Relaxed structures from a DFT study of Mg at the coincidence interface of Ir(111) with β-Si3N4(0001)

They can include metastable forms and reference structures, such as a clean host or a free molecule. Learned potentials proposed many of the starting structures, and made any amorphous part.

A slab (Ir124N96Si72), relaxed in r2SCAN with the first 67 atoms held:
292
Lattice="13.5935 0 0 -6.7967 11.7723 0 0 0 34.08" pbc="T T F"
N 4.512 0.007 15.265
N 11.263 1.143 15.309
N 2.021 1.412 15.267
N 6.974 1.462 15.267
Si 5.238 1.579 15.294
N 4.63 4.959 15.343
N 0.153 5.287 15.309
N 8.916 5.365 15.309
N -2.256 8.92 15.267
N 1.944 9.202 15.343
N 6.962 9.406 15.343
Si -1.286 10.365 15.294
Si -4.009 11.622 15.294
Si -1.24 2.526 15.41
Si 9.569 3.729 15.41
Si -1.59 5.539 15.41
Si 5.612 6.444 15.424
Si 2.74 7.608 15.424
Si 5.184 9.514 15.424
N 11.309 3.931 15.517
N 4.512 7.856 15.495
Si 10.638 0.276 16.682
Si 7.883 1.437 16.733
Si 1.588 2.211 16.733
N 4.718 2.366 16.709
N 2.419 3.825 16.675
Si 4.221 4.007 16.731
Si 1.216 5.178 16.682
Si 8.479 6.34 16.682
N 6.784 6.451 16.665
N 2.16 6.59 16.665
N -4.545 8.058 16.675
Si -2.732 8.146 16.733
Si 7.99 9.528 16.731
Si 1.325 10.031 16.731
N -0.345 10.422 16.709
N 4.592 10.525 16.665
N -4.431 10.778 16.709
N 2.068 11.683 16.675
N -0.155 2.509 16.801
N 9.012 2.798 16.801
N -2.118 6.487 16.801
Ir 4.513 1.592 18.641
Ir 10.074 1.665 18.585
Ir 0.295 3.995 18.585
Ir 9.964 6.134 18.585
Ir -3.658 10.989 18.641
Ir -0.913 10.986 18.641
Ir -0.835 1.588 18.661
Ir 8.554 3.848 18.661
Ir 7.115 6.255 18.73
Ir -0.98 6.359 18.661
Ir 1.825 6.401 18.73
Ir 4.596 10.91 18.73
Ir 11.309 3.931 18.84
Ir 3.032 3.961 18.783
Ir 5.827 3.951 18.783
Ir 8.625 8.521 18.783
Ir 0.473 8.669 18.783
Ir 7.236 10.947 18.783
Ir 1.879 11.084 18.783
Ir 1.815 1.53 18.889
Ir 7.179 1.582 18.889
Ir 4.49 6.31 18.857
Ir 3.184 8.647 18.857
Ir 5.862 8.61 18.857
Ir -2.255 8.682 18.889
N 4.512 0.007 6.501
N 11.308 3.931 6.519
N 4.512 7.855 6.519
N 11.291 1.085 6.721
N 6.988 1.411 6.713
N 2.058 1.45 6.713
N 4.492 5.014 6.718
N 0.188 5.339 6.721
N 8.852 5.37 6.721
N -2.308 8.933 6.713
N 2.061 9.294 6.718
N 6.983 9.259 6.718
Si 2.81 0.054 6.941
Si 5.403 1.457 6.941
Si -1.475 10.283 6.941
Si 12.119 2.436 6.958
Si 9.608 3.977 6.958
Si -1.396 5.381 6.958
Si 5.324 6.362 6.957
Si 2.812 7.899 6.957
Si 5.399 9.306 6.957
N 9.044 0.006 8.084
Si 10.799 0.193 8.062
Si 8.006 1.432 8.055
Si 1.53 2.321 8.055
N 4.71 2.466 8.139
N 2.246 3.933 8.084
Si 4.001 4.121 8.058
Si 1.207 5.36 8.062
Si 8.326 6.241 8.062
N 9.041 7.854 8.084
Si -2.798 8.041 8.055
Si 8.001 9.281 8.058
Si 1.533 10.165 8.058
N -0.255 10.378 8.139
N -4.514 10.722 8.139
N -0.257 2.536 8.156
N 9.086 2.872 8.156
N -2.091 6.386 8.156
N 6.54 6.458 8.157
N 2.287 6.797 8.157
N 4.708 10.311 8.157
N 4.512 0.007 9.528
N 11.334 1.014 9.581
N 1.974 1.447 9.571
N 7.028 1.485 9.571
Si 5.262 1.638 9.603
Si -1.248 2.468 9.625
Si 9.523 3.765 9.624
N 11.308 3.931 9.559
N 4.534 4.943 9.578
N 0.228 5.412 9.581
N 8.77 5.368 9.581
Si -1.536 5.561 9.625
Si 5.548 6.394 9.624
Si 2.727 7.689 9.624
N 4.512 7.856 9.558
N -2.263 8.861 9.571
N 1.979 9.292 9.578
N 7.023 9.331 9.578
Si 5.259 9.484 9.624
Si -1.248 10.314 9.603
Si -4.073 11.614 9.602
N 9.046 0.005 11.025
Si 10.808 0.187 11.015
Si 8.008 1.441 11.005
Si 1.522 2.318 11.005
N -0.251 2.49 11.048
N 4.749 2.501 11.02
N 9.043 2.89 11.048
N 2.247 3.935 11.025
Si 4.01 4.12 11.015
Si 1.208 5.37 11.015
Si 8.316 6.237 11.015
N -2.054 6.414 11.048
N 6.547 6.411 11.046
N 2.243 6.816 11.046
N 9.039 7.854 11.025
Si -2.792 8.035 11.005
Si 7.998 9.288 11.015
Si 1.528 10.158 11.015
N -0.244 10.328 11.02
N 4.746 10.34 11.046
N -4.563 10.738 11.02
N 4.512 0.007 12.427
N 2 1.444 12.444
N 7.012 1.464 12.444
N -2.273 8.886 12.444
N 11.325 1.044 12.458
Si 5.238 1.629 12.451
Si -1.246 2.492 12.494
Si 9.543 3.751 12.494
N 11.309 3.931 12.507
N 4.529 4.974 12.464
N 0.208 5.389 12.458
N 8.8 5.361 12.458
Si -1.558 5.551 12.494
Si 5.557 6.423 12.495
Si 2.749 7.667 12.495
N 4.512 7.856 12.5
N 2.008 9.281 12.464
N 6.999 9.311 12.464
Si 5.23 9.476 12.495
Si -1.243 10.34 12.451
Si -4.053 11.598 12.451
Si 10.815 0.194 13.895
Si 8.011 1.446 13.879
Si 1.517 2.318 13.879
N -0.255 2.485 13.935
N 4.743 2.499 13.878
N 9.041 2.897 13.935
N 2.251 3.941 13.936
Si 4.032 4.121 13.905
Si 1.199 5.372 13.895
Si 8.319 6.228 13.895
N -2.047 6.413 13.935
N 6.559 6.426 13.921
N 2.25 6.797 13.921
N 9.033 7.855 13.936
Si -2.789 8.03 13.879
Si 7.987 9.307 13.905
Si 1.518 10.139 13.905
N -0.243 10.334 13.878
N 4.727 10.344 13.921
N -4.558 10.734 13.878
N 2.252 11.771 13.935
Ir 11.316 0.82 20.841
Ir 0.402 5.489 20.844
Ir 8.611 5.477 20.843
Ir 0.418 0.786 20.991
Ir 3.197 0.763 20.953
Ir 5.829 0.759 20.954
Ir 8.603 0.818 21.018
Ir -0.93 3.135 21
Ir 1.76 3.137 21.018
Ir 4.485 3.135 20.955
Ir 9.945 3.146 21
Ir 7.238 3.153 20.995
Ir -2.281 5.502 21.009
Ir 3.111 5.492 20.97
Ir 5.865 5.465 20.984
Ir -3.619 7.827 21.021
Ir -0.924 7.842 20.999
Ir 7.254 7.816 20.971
Ir 1.768 7.87 20.983
Ir 4.511 7.851 21.018
Ir -4.984 10.182 20.959
Ir 0.442 10.228 20.962
Ir 3.172 10.245 20.967
Ir 5.896 10.217 20.983
Ir -2.286 10.254 20.955
Ir 7.228 0.006 23.178
Ir 0.421 2.348 23.201
Ir 3.149 2.348 23.176
Ir 5.865 2.358 23.194
Ir 8.588 2.369 23.204
Ir 11.301 2.355 23.181
Ir -0.92 4.708 23.182
Ir 1.79 4.723 23.184
Ir 4.498 4.704 23.185
Ir 7.221 4.726 23.192
Ir 9.946 4.718 23.185
Ir -2.273 7.072 23.226
Ir 0.43 7.08 23.207
Ir 3.137 7.073 23.19
Ir 5.87 7.053 23.19
Ir 8.597 7.072 23.201
Ir -3.632 9.411 23.193
Ir -0.936 9.409 23.216
Ir 1.794 9.435 23.185
Ir 4.522 9.424 23.191
Ir 7.239 9.413 23.185
Ir -5.008 11.769 23.195
Ir -2.285 11.75 23.227
Ir 3.155 11.769 23.184
Ir 5.867 11.759 23.19
Ir 1.784 1.574 25.405
Ir 4.503 1.562 25.389
Ir 7.229 1.582 25.406
Ir 9.955 1.576 25.386
Ir 12.657 1.567 25.395
Ir 0.429 3.92 25.384
Ir 3.144 3.925 25.393
Ir 5.865 3.928 25.4
Ir 8.583 3.926 25.397
Ir 11.306 3.924 25.385
Ir -3.625 6.306 25.391
Ir -0.939 6.306 25.401
Ir 1.785 6.282 25.404
Ir 4.508 6.278 25.4
Ir 7.235 6.279 25.404
Ir -4.963 8.63 25.39
Ir 0.397 8.637 25.396
Ir 3.158 8.637 25.395
Ir 5.864 8.633 25.397
Ir -3.627 10.945 25.386
Ir -0.941 10.958 25.385
Ir 1.799 10.999 25.377
Ir 4.511 10.998 25.398
Ir 7.222 10.989 25.381
Ir -2.288 5.505 27.543
Ir -3.596 7.873 27.485
Ir -0.979 7.881 27.485
Ir -2.288 10.148 27.486
Ir -4.995 10.195 27.529
Ir 0.42 10.193 27.529
Ir 0.433 0.777 27.572
Ir 3.146 0.783 27.56
Ir 5.874 0.783 27.561
Ir 8.588 0.786 27.567
Ir 11.302 0.786 27.572
Ir -0.935 3.147 27.568
Ir 1.79 3.137 27.571
Ir 4.511 3.133 27.557
Ir 7.22 3.141 27.579
Ir 9.954 3.147 27.569
Ir 0.436 5.487 27.563
Ir 3.138 5.499 27.566
Ir 5.878 5.494 27.573
Ir 8.59 5.493 27.564
Ir 4.511 7.844 27.578
Ir 1.795 7.853 27.561
Ir 7.22 7.851 27.554
Ir 3.145 10.207 27.561
Ir 5.879 10.208 27.568

A slab (Ir124N96Si72), relaxed in r2SCAN with the first 67 atoms held:
292
Lattice="13.5935 0 0 -6.7967 11.7723 0 0 0 34.08" pbc="T T F"
N 4.512 0.007 15.265
N 11.263 1.143 15.309
N 2.021 1.412 15.267
N 6.974 1.462 15.267
Si 5.238 1.579 15.294
N 4.63 4.959 15.343
N 0.153 5.287 15.309
N 8.916 5.365 15.309
N -2.256 8.92 15.267
N 1.944 9.202 15.343
N 6.962 9.406 15.343
Si -1.286 10.365 15.294
Si -4.009 11.622 15.294
Si -1.24 2.526 15.41
Si 9.569 3.729 15.41
Si -1.59 5.539 15.41
Si 5.612 6.444 15.424
Si 2.74 7.608 15.424
Si 5.184 9.514 15.424
N 11.309 3.931 15.517
N 4.512 7.856 15.495
Si 10.638 0.276 16.682
Si 7.883 1.437 16.733
Si 1.588 2.211 16.733
N 4.718 2.366 16.709
N 2.419 3.825 16.675
Si 4.221 4.007 16.731
Si 1.216 5.178 16.682
Si 8.479 6.34 16.682
N 6.784 6.451 16.665
N 2.16 6.59 16.665
N -4.545 8.058 16.675
Si -2.732 8.146 16.733
Si 7.99 9.528 16.731
Si 1.325 10.031 16.731
N -0.345 10.422 16.709
N 4.592 10.525 16.665
N -4.431 10.778 16.709
N 2.068 11.683 16.675
N -0.155 2.509 16.801
N 9.012 2.798 16.801
N -2.118 6.487 16.801
Ir 4.513 1.592 18.641
Ir 10.074 1.665 18.585
Ir 0.295 3.995 18.585
Ir 9.964 6.134 18.585
Ir -3.658 10.989 18.641
Ir -0.913 10.986 18.641
Ir -0.835 1.588 18.661
Ir 8.554 3.848 18.661
Ir 7.115 6.255 18.73
Ir -0.98 6.359 18.661
Ir 1.825 6.401 18.73
Ir 4.596 10.91 18.73
Ir 11.309 3.931 18.84
Ir 3.032 3.961 18.783
Ir 5.827 3.951 18.783
Ir 8.625 8.521 18.783
Ir 0.473 8.669 18.783
Ir 7.236 10.947 18.783
Ir 1.879 11.084 18.783
Ir 1.815 1.53 18.889
Ir 7.179 1.582 18.889
Ir 4.49 6.31 18.857
Ir 3.184 8.647 18.857
Ir 5.862 8.61 18.857
Ir -2.255 8.682 18.889
N 4.512 0.008 6.501
N 11.309 3.932 6.519
N 4.512 7.856 6.519
N 11.292 1.086 6.722
N 2.058 1.45 6.714
N 6.988 1.412 6.714
N 4.493 5.015 6.719
N 0.188 5.34 6.722
N 8.853 5.37 6.722
N -2.307 8.934 6.714
N 2.061 9.293 6.718
N 6.982 9.26 6.718
Si 2.811 0.054 6.942
Si 5.402 1.458 6.941
Si -1.474 10.284 6.941
Si 12.12 2.437 6.957
Si 9.608 3.977 6.957
Si -1.396 5.382 6.957
Si 5.325 6.363 6.957
Si 2.812 7.898 6.957
Si 5.399 9.306 6.956
N 9.045 0.007 8.084
Si 10.8 0.193 8.063
Si 8.006 1.433 8.055
Si 1.531 2.321 8.055
N 4.71 2.466 8.139
N 2.247 3.934 8.084
Si 4.002 4.121 8.058
Si 1.207 5.36 8.063
Si 8.326 6.242 8.063
N 9.041 7.855 8.084
Si -2.797 8.041 8.055
Si 8.001 9.281 8.058
Si 1.533 10.165 8.058
N -0.254 10.38 8.139
N -4.513 10.722 8.139
N -0.256 2.537 8.157
N 9.087 2.872 8.156
N -2.091 6.386 8.157
N 6.541 6.459 8.157
N 2.288 6.797 8.157
N 4.707 10.311 8.157
N 4.512 0.008 9.528
N 11.335 1.014 9.581
N 1.974 1.448 9.571
N 7.029 1.486 9.571
Si 5.263 1.639 9.603
Si -1.248 2.469 9.625
Si 9.524 3.765 9.625
N 11.309 3.932 9.559
N 4.534 4.943 9.579
N 0.229 5.413 9.581
N 8.77 5.368 9.581
Si -1.536 5.561 9.625
Si 5.548 6.394 9.624
Si 2.728 7.689 9.624
N 4.512 7.856 9.558
N -2.263 8.862 9.571
N 1.979 9.293 9.579
N 7.023 9.331 9.579
Si 5.26 9.484 9.624
Si -1.247 10.315 9.603
Si -4.072 11.614 9.603
N 9.046 0.005 11.026
Si 10.808 0.187 11.015
Si 8.009 1.441 11.005
Si 1.522 2.319 11.005
N -0.251 2.49 11.048
N 4.749 2.501 11.02
N 9.043 2.891 11.048
N 2.247 3.936 11.026
Si 4.01 4.12 11.016
Si 1.208 5.371 11.015
Si 8.316 6.237 11.015
N -2.053 6.414 11.048
N 6.546 6.411 11.047
N 2.243 6.816 11.047
N 9.04 7.854 11.026
Si -2.792 8.035 11.005
Si 7.998 9.288 11.015
Si 1.528 10.158 11.015
N -0.244 10.328 11.02
N 4.746 10.34 11.047
N -4.563 10.739 11.02
N 4.512 0.007 12.428
N 2 1.444 12.445
N 7.012 1.465 12.444
N -2.273 8.886 12.445
N 11.325 1.044 12.459
Si 5.238 1.629 12.451
Si -1.246 2.493 12.494
Si 9.543 3.751 12.494
N 11.309 3.932 12.508
N 4.529 4.974 12.465
N 0.208 5.39 12.458
N 8.799 5.361 12.458
Si -1.558 5.551 12.494
Si 5.557 6.423 12.495
Si 2.749 7.667 12.495
N 4.512 7.856 12.5
N 2.008 9.282 12.465
N 6.999 9.311 12.465
Si 5.23 9.477 12.495
Si -1.244 10.34 12.451
Si -4.053 11.598 12.451
Si 10.815 0.194 13.895
Si 8.011 1.446 13.879
Si 1.517 2.318 13.879
N -0.255 2.485 13.935
N 4.743 2.499 13.878
N 9.041 2.897 13.935
N 2.251 3.941 13.936
Si 4.031 4.121 13.905
Si 1.199 5.372 13.895
Si 8.319 6.228 13.895
N -2.046 6.413 13.935
N 6.559 6.425 13.922
N 2.25 6.798 13.922
N 9.033 7.855 13.936
Si -2.789 8.03 13.879
Si 7.987 9.307 13.905
Si 1.518 10.139 13.905
N -0.243 10.333 13.878
N 4.727 10.344 13.922
N -4.558 10.734 13.878
N 2.252 11.771 13.937
Ir 11.32 0.824 20.838
Ir 0.405 5.489 20.843
Ir 8.613 5.478 20.841
Ir 0.424 0.785 21.004
Ir 3.202 0.765 20.956
Ir 5.834 0.766 20.96
Ir 8.608 0.821 21.017
Ir -0.93 3.142 21
Ir 1.765 3.137 21.022
Ir 4.485 3.135 20.957
Ir 7.243 3.158 20.988
Ir 9.95 3.15 21.004
Ir -2.278 5.501 20.996
Ir 3.113 5.495 20.97
Ir 5.868 5.468 20.984
Ir -3.623 7.836 21.032
Ir -0.918 7.846 20.998
Ir 7.254 7.823 20.97
Ir 1.771 7.874 20.982
Ir 4.513 7.852 21.019
Ir -4.975 10.193 20.954
Ir 0.442 10.236 20.955
Ir 3.172 10.246 20.97
Ir 5.903 10.219 20.984
Ir -2.286 10.262 20.956
Ir 7.229 0.014 23.177
Ir 9.954 0.001 23.186
Ir 3.151 2.333 23.19
Ir 0.424 2.353 23.203
Ir 5.869 2.362 23.195
Ir 8.588 2.373 23.2
Ir 11.307 2.354 23.181
Ir -0.918 4.713 23.181
Ir 1.795 4.722 23.186
Ir 4.497 4.705 23.183
Ir 7.221 4.726 23.193
Ir 9.948 4.728 23.178
Ir -2.272 7.063 23.204
Ir 0.449 7.074 23.194
Ir 3.142 7.077 23.192
Ir 5.869 7.059 23.191
Ir 8.58 7.063 23.188
Ir -3.636 9.431 23.192
Ir -0.937 9.437 23.206
Ir 1.792 9.439 23.184
Ir 4.53 9.428 23.191
Ir 7.26 9.429 23.191
Ir -4.989 11.766 23.222
Ir 5.864 11.767 23.191
Ir -2.317 11.759 23.256
Ir 1.805 1.541 25.405
Ir 4.493 1.542 25.387
Ir 7.233 1.582 25.393
Ir 9.953 1.586 25.386
Ir 12.661 1.577 25.385
Ir 0.423 3.939 25.384
Ir 3.143 3.925 25.394
Ir 5.876 3.94 25.394
Ir 8.595 3.936 25.395
Ir 11.304 3.931 25.394
Ir -0.917 6.278 25.396
Ir 1.791 6.287 25.404
Ir 4.509 6.287 25.401
Ir 7.231 6.277 25.396
Ir 9.953 6.28 25.379
Ir 0.434 8.645 25.401
Ir 3.154 8.642 25.398
Ir 5.877 8.644 25.401
Ir -4.977 8.665 25.384
Ir -2.298 8.676 25.404
Ir -6.331 10.998 25.39
Ir -0.954 11.006 25.39
Ir 1.805 11.006 25.39
Ir 4.507 11.003 25.397
Ir 3.157 0.738 27.485
Ir 0.451 0.781 27.548
Ir 5.858 0.786 27.546
Ir 4.52 3.151 27.547
Ir -3.638 7.874 27.537
Ir -4.956 10.237 27.468
Ir -2.332 10.243 27.488
Ir 0.447 10.213 27.547
Ir 8.584 0.801 27.567
Ir 11.313 0.792 27.567
Ir -0.929 3.145 27.567
Ir 1.783 3.145 27.559
Ir 7.23 3.143 27.57
Ir 9.955 3.153 27.573
Ir -2.286 5.5 27.568
Ir 0.442 5.501 27.574
Ir 3.15 5.494 27.566
Ir 5.868 5.502 27.576
Ir 8.595 5.509 27.567
Ir -0.926 7.858 27.563
Ir 1.783 7.86 27.572
Ir 4.522 7.861 27.571
Ir 7.236 7.851 27.553
Ir 3.156 10.208 27.57
Ir 5.87 10.217 27.561

A slab (Ir125MgN96Si72), relaxed in r2SCAN with the first 67 atoms held:
294
Lattice="13.5935 0 0 -6.7967 11.7723 0 0 0 34.08" pbc="T T F"
N 4.512 0.007 15.265
N 11.263 1.143 15.309
N 2.021 1.412 15.267
N 6.974 1.462 15.267
Si 5.238 1.579 15.294
N 4.63 4.959 15.343
N 0.153 5.286 15.309
N 8.916 5.365 15.309
N -2.256 8.92 15.267
N 1.944 9.202 15.343
N 6.962 9.406 15.343
Si -1.286 10.365 15.294
Si -4.009 11.622 15.294
Si -1.24 2.526 15.41
Si 9.57 3.73 15.41
Si -1.59 5.539 15.41
Si 5.612 6.444 15.424
Si 2.74 7.608 15.424
Si 5.184 9.514 15.424
N 11.308 3.931 15.517
N 4.512 7.856 15.495
Si 10.638 0.276 16.682
Si 7.883 1.437 16.733
Si 1.588 2.211 16.733
N 4.718 2.366 16.71
N 2.419 3.825 16.675
Si 4.221 4.007 16.731
Si 1.216 5.178 16.682
Si 8.479 6.34 16.682
N 6.784 6.451 16.665
N 2.16 6.59 16.665
N -4.545 8.058 16.675
Si -2.731 8.146 16.733
Si 7.99 9.528 16.731
Si 1.325 10.032 16.731
N -0.345 10.422 16.71
N 4.593 10.525 16.665
N -4.431 10.778 16.71
N 2.068 11.683 16.675
N -0.155 2.509 16.801
N 9.012 2.798 16.801
N -2.118 6.487 16.801
Ir 4.514 1.592 18.641
Ir 10.074 1.666 18.585
Ir 0.295 3.995 18.585
Ir 9.963 6.134 18.585
Ir -3.658 10.989 18.641
Ir -0.913 10.986 18.641
Ir -0.835 1.588 18.661
Ir 8.554 3.848 18.661
Ir 7.115 6.255 18.73
Ir -0.98 6.359 18.661
Ir 1.825 6.401 18.73
Ir 4.596 10.91 18.73
Ir 11.308 3.931 18.84
Ir 3.032 3.961 18.783
Ir 5.827 3.951 18.783
Ir 8.624 8.521 18.783
Ir 0.473 8.669 18.783
Ir 7.236 10.947 18.783
Ir 1.879 11.084 18.783
Ir 1.815 1.53 18.889
Ir 7.179 1.582 18.889
Ir 4.49 6.31 18.857
Ir 3.184 8.647 18.857
Ir 5.862 8.61 18.857
Ir -2.255 8.682 18.889
N 4.569 0.026 6.5
Si -1.188 2.427 6.55
N 11.274 3.922 6.529
N 4.559 7.848 6.53
Mg -0.002 0.1 6.673
N 7.043 1.437 6.686
N 4.519 4.988 6.698
N 8.778 5.337 6.714
N 0.165 5.356 6.725
N -2.33 8.974 6.707
N 2.116 9.291 6.717
N 11.646 0.883 6.77
N 1.854 1.215 6.766
N 6.935 9.688 6.763
Si 5.467 1.477 6.934
Si -1.427 10.278 6.932
Si 2.924 0.017 7.034
Si 9.622 3.99 6.971
Si -1.426 5.338 6.952
Si 5.343 6.332 6.96
Si 2.832 7.879 6.966
Si 5.351 9.314 7.021
N 2.261 3.902 8.029
Si 4.01 4.111 8.048
Si 1.192 5.337 8.046
N 9.01 7.867 8.022
Si -2.802 8.04 8.04
N 9.071 0.018 8.05
Si 10.824 0.208 8.085
Si 8.036 1.447 8.053
Si 1.503 2.314 8.082
N 4.699 2.44 8.114
Si 8.323 6.225 8.057
N -2.107 6.392 8.139
N 2.304 6.773 8.149
Si 8.007 9.303 8.093
Si 1.571 10.167 8.057
N -0.223 10.37 8.13
N -0.231 2.51 8.15
N 9.122 2.855 8.154
N 6.54 6.513 8.153
N 4.655 10.279 8.222
N -4.464 10.686 8.192
N -2.272 11.769 9.514
N 11.332 1.027 9.581
N 1.999 1.435 9.575
N 7.035 1.487 9.553
Si 5.273 1.631 9.602
Si -1.233 2.481 9.567
Si 9.55 3.761 9.623
N -2.272 3.947 9.55
N 4.545 4.931 9.56
N 0.236 5.41 9.569
N 8.77 5.365 9.57
Si -1.535 5.566 9.614
Si 5.545 6.393 9.633
Si 2.719 7.678 9.628
N 4.504 7.843 9.566
N -2.265 8.855 9.554
N 1.985 9.289 9.573
N 7.012 9.332 9.579
Si -1.234 10.296 9.597
Si 5.235 9.467 9.674
Si -4.048 11.608 9.653
N 9.046 0.005 11.005
Si 10.808 0.201 11.021
Si 8.013 1.445 11.003
Si 1.513 2.317 11.01
N -0.253 2.485 11.029
N 4.753 2.496 11.006
N 9.048 2.891 11.039
N 2.25 3.931 11
Si 4.011 4.115 11.013
Si 1.206 5.364 11.014
Si 8.319 6.229 11.014
N -2.046 6.418 11.038
N 6.548 6.41 11.04
N 2.241 6.811 11.043
N 9.041 7.85 10.999
Si -2.786 8.03 11.003
Si 7.999 9.277 11.032
Si 1.532 10.156 11.019
N -0.242 10.319 11.011
N -4.564 10.729 11.038
N 4.742 10.345 11.067
N 4.511 0.007 12.412
N 2 1.443 12.443
N 7.013 1.465 12.435
N -2.274 8.886 12.436
N 11.323 1.048 12.457
Si 5.241 1.628 12.451
Si -1.242 2.494 12.482
Si 9.547 3.749 12.494
N 11.31 3.933 12.494
N 4.53 4.97 12.454
N 0.209 5.386 12.452
N 8.801 5.36 12.452
Si -1.557 5.549 12.491
Si 5.557 6.42 12.499
Si 2.748 7.665 12.499
N 4.512 7.854 12.492
N 2.009 9.281 12.46
N 6.998 9.304 12.466
Si 5.228 9.476 12.514
Si -1.244 10.336 12.451
Si -4.054 11.6 12.469
Si 10.814 0.199 13.901
Si 8.01 1.446 13.883
Si 1.514 2.319 13.885
N -0.256 2.485 13.925
N 4.745 2.499 13.869
N 9.04 2.897 13.927
N 2.252 3.941 13.921
Si 4.031 4.122 13.91
Si 1.196 5.37 13.899
Si 8.322 6.225 13.899
N -2.045 6.413 13.926
N 6.561 6.423 13.914
N 2.249 6.796 13.915
N 9.034 7.853 13.92
Si -2.786 8.03 13.883
Si 7.987 9.302 13.917
Si 1.519 10.138 13.911
N -0.243 10.332 13.869
N 4.726 10.347 13.923
N -4.559 10.731 13.879
N 2.251 11.771 13.921
Ir 11.317 0.82 20.841
Ir 0.403 5.487 20.843
Ir 8.613 5.475 20.843
Ir 0.422 0.786 20.996
Ir 3.198 0.764 20.95
Ir 5.829 0.762 20.952
Ir 8.602 0.817 21.022
Ir -0.931 3.138 21.005
Ir 1.762 3.138 21.02
Ir 4.485 3.137 20.956
Ir 9.948 3.147 21.005
Ir 7.237 3.155 20.995
Ir -2.279 5.496 21.005
Ir 3.113 5.493 20.972
Ir 5.866 5.467 20.985
Ir -3.624 7.824 21.02
Ir -0.919 7.839 20.997
Ir 7.251 7.819 20.972
Ir 1.772 7.87 20.984
Ir 4.512 7.851 21.019
Ir -4.985 10.185 20.954
Ir 0.444 10.232 20.955
Ir 3.17 10.242 20.974
Ir 5.898 10.217 20.986
Ir -2.286 10.257 20.953
Ir 1.791 -0.001 23.195
Ir 4.512 0.003 23.217
Ir 7.23 0.009 23.179
Ir 9.955 -0.001 23.189
Ir 0.422 2.351 23.203
Ir 3.149 2.353 23.18
Ir 5.869 2.363 23.196
Ir 8.591 2.371 23.204
Ir 11.303 2.352 23.188
Ir -0.918 4.71 23.185
Ir 1.793 4.722 23.189
Ir 4.499 4.707 23.187
Ir 7.221 4.724 23.196
Ir 9.948 4.72 23.186
Ir -2.273 7.059 23.204
Ir 0.449 7.069 23.196
Ir 3.142 7.075 23.193
Ir 5.87 7.054 23.193
Ir 8.582 7.062 23.19
Ir -3.638 9.419 23.178
Ir -0.92 9.421 23.196
Ir 1.795 9.436 23.186
Ir 4.526 9.426 23.194
Ir 7.243 9.414 23.186
Ir 5.867 11.763 23.195
Ir 1.791 1.57 25.412
Ir 4.506 1.572 25.39
Ir 7.227 1.579 25.413
Ir 9.952 1.58 25.393
Ir 12.665 1.572 25.403
Ir 0.427 3.929 25.392
Ir 3.143 3.927 25.395
Ir 5.871 3.931 25.4
Ir 8.589 3.933 25.403
Ir 11.309 3.928 25.404
Ir -0.921 6.281 25.403
Ir 1.788 6.282 25.404
Ir 4.51 6.283 25.403
Ir 7.235 6.279 25.404
Ir 9.953 6.278 25.394
Ir -2.279 8.638 25.413
Ir 0.435 8.637 25.401
Ir 3.154 8.639 25.401
Ir 5.874 8.636 25.402
Ir 8.597 8.629 25.395
Ir -3.639 10.988 25.391
Ir -0.924 10.999 25.39
Ir 1.797 11.002 25.396
Ir 4.514 10.998 25.404
Ir 7.23 10.991 25.4
Ir 0.436 0.785 27.582
Ir 3.156 0.786 27.575
Ir 5.869 0.786 27.576
Ir 8.59 0.795 27.575
Ir 11.304 0.787 27.575
Ir -0.929 3.146 27.576
Ir 1.787 3.139 27.573
Ir 4.513 3.146 27.56
Ir 7.228 3.143 27.579
Ir 9.953 3.146 27.577
Ir -2.284 5.492 27.577
Ir 0.439 5.495 27.576
Ir 3.149 5.498 27.569
Ir 5.871 5.494 27.576
Ir 8.591 5.502 27.576
Ir -3.638 7.85 27.573
Ir 7.231 7.848 27.569
Ir -0.926 7.855 27.579
Ir 1.79 7.852 27.575
Ir 4.512 7.852 27.576
Ir -5.006 10.206 27.56
Ir -2.284 10.209 27.578
Ir 0.437 10.205 27.56
Ir 3.155 10.209 27.569
Ir 5.876 10.21 27.575
